Computed values

formula & symmetry & system & functional & remark & result \\
\hline
CrRu$_3$ & Pmmn, orthorhombic & - & r2SCAN+rVV10 & - & density of states within about 0.2 eV of the Fermi level 0.957 states/eV per atom \\
(311)-oriented L12 MnNi$_3$ surface & Pm$\bar{3}$m, cubic & 6.3 Å thick film & vdW-DF & - & density of states within about 0.2 eV of the Fermi level 1.230 states/eV per atom; spin polarisation near the Fermi level -28.49 %; largest spin moment on one atom 3.955 μB \\
ScCuGe & P$\bar{6}$2m, hexagonal & - & r2SCAN+SOC & - & density of states within about 0.2 eV of the Fermi level 0.152 states/eV per atom \\
Ru$_2$Rh & P$\bar{3}$m1, trigonal & - & HSE06 & - & density of states within about 0.2 eV of the Fermi level 0.771 states/eV per atom \\
CaZrIr2 & P4/mmm & (110) surface, 9.1 Å film & v2-sregTM & doubtful & density of states within about 0.2 eV of the Fermi level 0.822 states/eV per atom \\
Sc$_2$Al$_3$Ge$_2$ & - & (100) thin film, around 10 Å in thickness, indices relative to the ordered structure's axes, outermost Al exchanged for Mg & r²SCAN & - & density of states within about 0.2 eV of the Fermi level 0.358 states/eV per atom \\
(11$\bar{2}$0)-oriented HfZrCTe surface & P$\bar{3}$m1, trigonal & 8.7 Å thick film & PBEsol & - & density of states within about 0.2 eV of the Fermi level 0.553 states/eV per atom \\
(110)-oriented PdAu$_3$Al surface & C2/m, monoclinic & 11.4 Å thick film & HISS & - & density of states within about 0.2 eV of the Fermi level 0.234 states/eV per atom \\
(010)-oriented TiCo$_6$Al$_5$ surface & Cmmm, orthorhombic & 18.1 Å thick film & BLYP & - & density of states within about 0.2 eV of the Fermi level 0.584 states/eV per atom \\
(101)-oriented Rh$_5$InAl$_4$ surface & P4/mmm, tetragonal & 8.7 Å thick film & vdW-DF3-opt2 & - & density of states within about 0.2 eV of the Fermi level 0.410 states/eV per atom \\
(11$\bar{2}$0)-oriented SrPt$_2$Si surface & P6$_2$22, hexagonal & 10.3 Å thick film & HSE06 & - & density of states within about 0.2 eV of the Fermi level 0.251 states/eV per atom \\
TaMo & P4/nmm, tetragonal & - & PBEsol & - & density of states within about 0.2 eV of the Fermi level 0.647 states/eV per atom \\
AlTiSiN & P6$_3$mc, hexagonal & - & LDA & - & density of states within about 0.2 eV of the Fermi level 0.603 states/eV per atom \\
(010)-oriented Ag$_8$Cu surface & P$\bar{1}$, triclinic & 9.7 Å thick film & PBEsol & doubtful & density of states within about 0.2 eV of the Fermi level 0.326 states/eV per atom \\
InSe & - & (001) film, about 9 Å thick, with Pb for the outermost In & LDA & - & density of states within about 0.2 eV of the Fermi level 0.302 states/eV per atom \\
Mg3RhCu2 & P-3m1 & - & HSE06 & - & density of states within about 0.2 eV of the Fermi level 0.319 states/eV per atom \\
PtNi2Cu3 & Cm & (010) surface, 7.8 Å film & HSE06 & - & density of states within about 0.2 eV of the Fermi level 0.232 states/eV per atom; spin polarisation near the Fermi level -0.24 %; largest spin moment on one atom 0.991 μB \\
(11$\bar{2}$0)-oriented Ir$_3$Si$_2$ surface & P$\bar{3}$m1, trigonal & 7.9 Å thick film & PBEsol & - & density of states within about 0.2 eV of the Fermi level 0.584 states/eV per atom \\
(100)-oriented ScAg$_8$ surface & I4/mmm, tetragonal & 8.6 Å thick film & TASK & doubtful & density of states within about 0.2 eV of the Fermi level 0.460 states/eV per atom \\
GaSb & - & (100) thin film, ca. 14 Å thick, outermost antimony exchanged for arsenic & PBEsol & - & density of states within about 0.2 eV of the Fermi level 0.361 states/eV per atom \\
Ta$_5$Pd & Cmmm, orthorhombic & - & PBEsol & - & density of states within about 0.2 eV of the Fermi level 0.866 states/eV per atom \\
L12 Pt3In & Pm-3m & - & PBEsol+SOC & - & density of states within about 0.2 eV of the Fermi level 0.738 states/eV per atom; mean Fermi velocity 3.269 10⁵ m/s \\
(100)-oriented VWRu surface & P4/nmm, tetragonal & 4.5 Å thick film & optB88-vdW & - & density of states within about 0.2 eV of the Fermi level 0.876 states/eV per atom; spin polarisation near the Fermi level 17.85 %; largest spin moment on one atom 0.991 μB \\
(100)-oriented Y$_2$ZrP$_3$ surface & I4/mmm, tetragonal & 5.8 Å thick film & vdW-DF3-opt1 & - & density of states within about 0.2 eV of the Fermi level 0.501 states/eV per atom \\